Computed values

Crystal & Space group & Case & Theory & Remark & Result \\
\hline
Pt$_{2}$Pd$_{2}$WMo & Pmm2, no. 25 & - & HSE06 & - & N(E) within ~0.4 eV of E$_{F}$ 0.425 states/eV per atom \\
SnZn$_{5}$Li$_{6}$ & Immm, no. 71 & - & AM05 & doubtful: it relaxed to a cell whose proportions differ from the given one's by over 8% & N(E) within ~0.4 eV of E$_{F}$ 0.264 states/eV per atom \\
tantalum(IV) sulfide & R$\bar{3}$m, no. 166 & substitutional Zn impurity at the Ta site (Zn$_{Ta}$), 1 of 8 replaced & r2SCAN+D3(BJ) & - & N(E) within ~0.4 eV of E$_{F}$ 0.353 states/eV per atom \\
NiZn6 & Cmcm & - & LDA & - & N(E) within ~0.4 eV of E$_{F}$ 0.270 states/eV per atom \\
Zn$_{2}$Ni$_{6}$N & P4/mmm, no. 123 & substitutional Hg impurity at the Zn site (Hg$_{Zn}$), 1 of 8 replaced & r2SCAN+SOC & - & N(E) within ~0.4 eV of E$_{F}$ 0.741 states/eV per atom \\
GaCo$_{3}$C & Pm$\bar{3}$m, no. 221 & substitutional Ge impurity at the Ga site (Ge$_{Ga}$), 1 of 7 replaced & TM & - & N(E) within ~0.4 eV of E$_{F}$ 0.786 states/eV per atom \\
Ga$_{4}$YSr & I$\bar{4}$m2, no. 119 & substitutional La impurity at the Sr site (La$_{Sr}$), 1 of 5 replaced & PBEsol & - & N(E) within ~0.4 eV of E$_{F}$ 0.560 states/eV per atom \\
Mo$_{4}$TaCN$_{4}$ & P3m1, no. 156 & neutral Mo vacancy defect (v$_{Mo}$) (site 4 of 4), 40 atoms/cell & r2SCAN & - & N(E) within ~0.4 eV of E$_{F}$ 0.415 states/eV per atom \\
Zr3VIn2C2 & P3m1 & - & PBEsol & - & N(E) within ~0.4 eV of E$_{F}$ 0.446 states/eV per atom \\
CuAu$_{3}$Ba$_{2}$ & Fmmm, no. 69 & - & PBEsol & - & N(E) within ~0.4 eV of E$_{F}$ 0.403 states/eV per atom \\
InPd$_{3}$ & Pm$\bar{3}$m, no. 221 & - & PBEsol & - & N(E) within ~0.4 eV of E$_{F}$ 0.764 states/eV per atom \\
NiCu$_{4}$ & I4/m, no. 87 & - & r2SCAN & - & N(E) within ~0.4 eV of E$_{F}$ 0.472 states/eV per atom; polycrystalline shear modulus in the Voigt-Reuss-Hill approximation 64.25 GPa; VRH Young's modulus 171.9 GPa; elastic constant C$_{11}$ 245.0 GPa; elastic constant C$_{12}$ 130.9 GPa; elastic constant C$_{13}$ 153.7 GPa \\
Ir$_{2}$YLaP$_{2}$O$_{2}$ & P4mm, no. 99 & - & HSE06 & - & N(E) within ~0.4 eV of E$_{F}$ 0.239 states/eV per atom \\
Au$_{2}$Ti & I4/mmm, no. 139 & substitutional Mg impurity at the Ti site (Mg$_{Ti}$), with 20% magnesium & r2SCAN+D3(BJ)-ATM & - & N(E) within ~0.4 eV of E$_{F}$ 0.467 states/eV per atom; total spin magnetic moment of the cell 0.000 μB; maximum site-projected spin moment 0.000 μB \\
Sn$_{2}$Ag$_{3}$NiPd$_{2}$ & Pm, no. 6 & substitutional Li impurity at the Pd site (Li$_{Pd}$) (site 2 of 2), 1 of 8 replaced & r2SCAN & - & N(E) within ~0.4 eV of E$_{F}$ 0.433 states/eV per atom \\
GaIr$_{2}$ & P2/m, no. 10 & neutral Ir vacancy defect (v$_{Ir}$) (next to 2 Ga and 10 Ir), 24 atoms/cell & HSE06 & - & N(E) within ~0.4 eV of E$_{F}$ 0.384 states/eV per atom \\